First-principles data

A free-standing 2D crystal of ordered Hf0.5Zr0.5Se1.25S0.75 was studied in PET-OMAD-S (machine-learned potential), where its alloy formation energy referenced to the corresponding HfZrSe4 and HfZrS4 sheets equals -0.057 meV/atom.
A sheet of HfZrSeS3 was studied in TPSS (remark: doubtful: it includes the strain energy of another functional's geometry), where its alloy formation energy referenced to the corresponding HfZrSe4 and HfZrS4 sheets equals 1.824 meV/atom.